low-density amorphous InGaZnO4 (5.53 g/cm³), H atom (neighbours In at 1.81 Å (which has 4 O), Zn at 1.88 Å (3 O); nearest O at 2.62 and 2.70 Å) at an O vacancy holding two H (charge 0; as two H on metals; the missing O was bonded to 2 In and 2 Zn; nearest metals In at 2.0 Å, Zn at 2.2 Å, In at 2.3 Å, Zn at 2.5 Å and Zn at 3.5 Å) / LAK on r²SCAN geometries (remark: such values missed their lab check, which had only other elements; a learned potential made the glass) / quadrupole coupling C_Q of ²H: 0.054 MHz / field-gradient asymmetry η: 0.18